Computed values

According to PBEsol+D3(BJ), Mg2SiGeP2As2 (P1) (P1 order with 58% unlike pairs) (remark: doubtful: it includes the strain energy of another functional's geometry) has an E − E(C2 order, 67% unlike pairs) of -0.291 meV per atom.